Calculated properties

r2SCAN+rVV10 run on vacancy-compensated Al-doped Pca2₁ ZrO2, Al on 6.25% of cation sites and vacancies on 1.56% of O sites, film constrained in plane to the (111) net of the polar phase, biaxially strained by +1%, own lowest-energy orientation, alloy modeled by one Zr30Al2O63 SQS finished: effective number of nearest neighbors of Al = 5.0, mean bond length at Al sites = 1.904 Å, effective number of nearest neighbors of Zr = 6.5, mean bond length at Zr sites = 2.139 Å, effective number of nearest neighbors of O = 3.2, mean bond length at O sites = 2.121 Å
HSE06-D3(BJ)//r2SCAN+rVV10 run on hydroxylated α-cristobalite SiO2(101) with 4.9 single silanols per nm², reaction O-Zr(NMe2)3* → O-Zr(NMe2)(NMeCH2)* + HNMe2 (hydrogen transfer between ligands; following O-H* + Zr(NMe2)4 → O-Zr(NMe2)3* + HNMe2; the grafted Zr is bonded to one O and one OH of the surface), periodic surface cell, 1.63 nm² (remark: not checked against measurements; a lower path may exist) finished: activation energy = 1.34 eV
HSE06-D3(BJ)//r2SCAN+rVV10 run on clean InP(110), reaction H2S(g) → SH* + H* (dissociative adsorption; SH goes to the In atom and H to the P atom) at two bonded surface atoms (bare In and bare P), 1.47 nm² cell (remark: its k-points omit Γ, so the gap may be too wide) finished: calculated gap between the highest occupied and lowest unoccupied levels of the unreacted thin slab (surface states included) = 2.37 eV, top of the slab's occupied states referenced to vacuum before the step = -5.83 eV, lowest unoccupied energy level of the starting slab with respect to vacuum = -3.46 eV, calculated energy gap of the thin slab including surface states at the reaction's saddle point = 2.43 eV, calculated final-state thin-slab band gap (products adsorbed, surface states included) = 2.44 eV
PW6B95-D3(BJ)//ωB97X-D3(BJ) run on gas-phase reaction HfCpCl3 + cyclo[OSiH2OSiH2OSiH2OSiH2] → Hf(OSiH2OSiH2OSiH2OSiH2Cl)CpCl2, second reactant: a molecular model of a siloxane ring of four Si; surface modeled: silica (remark: not checked against measurements; part of the path wasn't followed, so the barrier may be higher) finished: singlet TS enthalpy at 298 K with respect to the isolated reactants = 47.2 kJ/mol
HSE06 (relaxed in HSE06) run on oxygen interstitial in a-InGaZnO4, at a site where it rests at charge 0 as a peroxide ion, with O bonded to In at 2.24 Å, In at 2.25 Å, In at 2.30 Å, and O bonded to Ga at 2.09 Å, Ga at 2.32 Å (remark: a learned potential made the glass; not checked against measurements, and a related check on crystals missed; one site in one model) finished: correlation energy U including structural relaxation = -0.24 eV
r2SCAN+rVV10 run on amorphous SiO2 with one OH group to six Si (modelled as Si36O75H6), reaction Si-O + H2 → Si-H + H-O of one molecule with one Si-O bond, at one 1.63 Å bond picked for a low transition state, with the attacked Si bonded to 4 O, and the leaving O to 2 Si at an angle of 138° to the bond, in the product (remark: the glass is a bond-switching model) finished: leaving-group distance d(Si–O_lg) at the attacked Si = 2.53 Å, distance between the attacked Si and the attacking H of the molecule = 1.46 Å, H(attacking)–H(transferred) distance = 2.41 Å, d(O_leaving–H_transferred) = 0.97 Å
HISS run on β-Si3N4 (space group P63/m), Pb on Si's site, net spin 1 μB at charge -1 and 0 μB at charge -2 (remark: one charge is never the lowest (negative U); it has rearranged away from the named sites) finished: mass-weighted displacement ΔQ between charge states -1 and -2 = 26.20 amu^½ Å, peak atomic displacement for the -1/-2 charge-state pair = 1.75 Å
RPBE//r2SCAN+rVV10 run on clean C54-TiSi2(001), reaction MoOF4 → MoF4* + O* (with further changes of bonds), simulation cell cross-section 1.57 nm² (remark: not checked against measurements; a structure isn't fully relaxed; other bonds change too; the slab has a lower form) finished: E(adsorbed products) − E(separated reactants) = -2.80 eV
r2SCAN+rVV10//rev-vdW-DF2 run on bond-breaking step RuO4* → RuO3* + oxygen adatom on ruthenium (0001) with a preadsorbed NH density of 5.9 nm⁻², cell cross-section 1.02 nm^2 (remark: the same calculation in rev-vdW-DF2 missed its lab check on clean surfaces' barriers; the top lies below the separated reactants or products) finished: saddle-point energy with respect to the gaseous reactant = -4.77 eV
HSE06 hybrid DFT run on O on Se's site beside O on Se's site in the same plane in free-standing monolayer 2H-WSe2 finished: most stable charge state for E_F at midgap = 0.00 e, lone stable charge state = 0.00 e
r2SCAN+rVV10 run on a-HfO2 (6.7 OH/nm²), reaction [C6H5N]H* + Hf(NMe2)4 → [C6H5N]Hf(NMe2)3* + HNMe2 (Hf(NMe2)4 = tetrakis(dimethylamido)hafnium) at a full inhibitor layer of aniline (bound by aniline + OH* → C6H6N* + H2O; 4.2 per nm²), less one molecule per cell,, simulation cell cross-section 1.19 nm² (remark: not checked against measurements; one patch of a glass that a learned potential made) finished: TS energy relative to separated reactants = 0.45 eV, activation energy from the adsorbed state = 1.38 eV, E(adsorbed products) − E(separated reactants) = -0.03 eV, reaction energy from the separated reactants to the separated products = -0.10 eV
RPBE//r2SCAN+rVV10 run on otherwise clean Si(001)-2×1, reaction H* + H* → H2(g) (recombinative desorption) at facing atoms of two dimer rows (Ge-H and Ge-H), 2.36 nm² cell (remark: r2SCAN+rVV10 missed its lab check on barriers; a bare dimer is flat rather than buckled in some state; a state with two lone dangling bonds may have a lower, spin-polarized form) finished: activation energy = 1.72 eV, backward barrier from the adsorbed products = 0.37 eV
transition-state theory on HSE06-D3(BJ)//r2SCAN+rVV10 run on Si(100)-(2×1), with one H on each dimer atom, reaction Si-H* + TiBr4 → Si-Br* + TiHBr3, 1.18 nm² cell, gas at 10 Pa (remark: not checked against measurements) finished: log10(k_des/s⁻¹) of the gaseous product at 250 °C = 12.6
rev-vdW-DF2 run on bond-breaking step that turns adsorbed (CH3)3CNH2 into adsorbed (CH3)3CNH plus hydrogen adatom on N/Ti-terminated TiN(100) finished: N–H distance in the transition state, breaking bond = 1.52 Å, imaginary frequency of the transition state (magnitude, rigid slab) = 476 cm⁻¹, Bader charge on the adsorbate in the transition state (net) = -0.15 e, ZPVE correction to the forward barrier height = -0.18 eV
DFT (PBEsol) run on Pt (space group Fm-3m), free-standing 0.86 nm diameter [100] nanowire, 15 atoms per repeat (remark: another spin state competes) finished: DOS at E_F = 1.77 states/(eV atom)
B3LYP-D4/C-PCM with no outer waters run on [ZrF7]3- (solvent: water), capped octahedral, singlet finished: shortest Zr–F bond length = 2.084 Å, longest Zr–F bond = 2.108 Å
CCSD(T)//ωB97X-D3(BJ) run on ionizing collision of an electron with a free TiF2(NH2) molecule producing TiF(NH2) + F⁺ + 2e (remark: not checked against measurements) finished: reaction threshold energy from thermochemistry at 0 K = 23.96 eV
DFT (PBEsol) run on Ag at the Σ13 (431)[-111] STGB in bcc Mo, 1 solute atom per 1.01 nm² (remark: only its sign in r2SCAN was checked against measurements) finished: free-surface minus interface segregation energy per solute atom (Rice-Wang, negative = embrittling), with the most stable site on either fracture surface = -1.48 eV
PBE0-D3(BJ)/SMD//B3LYP-D4 run on the aqueous cleavage of the Si-N bond of Si(NH2)3-N(CH3)SiH3 (a cluster model of SiCN) by H3PO4, 3 further explicit waters, etchant at 1 mol/L, associative path (remark: this method missed its lab check; probably overstates the barrier, as another protonated group would leave first; ωB97M-V's Si-N barriers are far below those from measured etch rates) finished: Δ‡G at 25 °C (greatest increase from the reactants or any preceding local minimum) = 42.4 kJ/mol, base-10 logarithm of the per-bond Eyring rate in s⁻¹ at 25 °C and an etchant concentration of 1 mol L⁻¹ = 5.4
rev-vdW-DF2 run on Ti(cyclo[CCHCHCHCH])(CH3)2Cp adsorbed on Si-terminated TiSi(210) (axes b < c < a) finished: d(Ti_ads–Si_surf), shortest = 2.68 Å, shortest Ti(adsorbate)–Ti(surface) bond length = 3.26 Å, d(C_ads–Ti_surf), shortest = 2.28 Å, d(H_ads–Ti_surf), shortest = 2.08 Å, d(C_ads–Si_surf), shortest = 1.99 Å, longest Ti–C bond in the adsorbed species = 2.39 Å
r2SCAN+rVV10//rev-vdW-DF2 run on CNH2 on Rh(111) (remark: the same calculation in rev-vdW-DF2 missed its lab check; the slab's lower magnetic state isn't used) finished: formation energy referenced to gas-phase CH4, NH3 and H2 = 0.67 eV
LDA on r2SCAN+rVV10 geometries run on La-for-Hf substitution at a (011)-plane 90° domain wall with head-to-tail polarization in the Pca2_1 phase of HfO2, twin with axes permuted to (a,c,b), O remaining in its tetrahedral cation cage as the wall advances, one defect of charge -1 per 74 Å² of wall, located at (0, 0, 0) in the nonpolar parent cell (remark: not checked against measurements) finished: pristine-wall migration barrier for the same area of wall = 0.088 eV
LAK on r2SCAN geometries run on amorphous oxide of In and Ga in the atomic ratio 3:1, O atom (bonded to 3 In; 2.71 Å from the defect) at an O vacancy holding two H (charge 0; as two H on metals; the missing O was bonded to 2 In and 2 Ga; nearest metals Ga at 2.1 Å, In at 2.1 Å, Ga at 2.2 Å, In at 2.5 Å and Ga at 3.3 Å) (remark: such values missed their lab check; a learned potential made the glass) finished: ¹⁷O quadrupole coupling constant (C_Q) = -4.02 MHz
RPBE on rescaled r2SCAN geometries run on Ta (space group Im-3m), free-standing 0.5 nm thick (100) film, 3 atomic layers, 300 K, current along [001] (remark: not checked against measurements) finished: width-normalised ballistic conductance for a chemical potential shift of -0.2 eV = 8.39 G₀/nm, width-normalised ballistic conductance for a chemical potential shift of -0.1 eV = 7.92 G₀/nm, width-normalised ballistic conductance for a chemical potential shift of +0.1 eV = 5.58 G₀/nm, width-normalised ballistic conductance for a chemical potential shift of +0.2 eV = 3.95 G₀/nm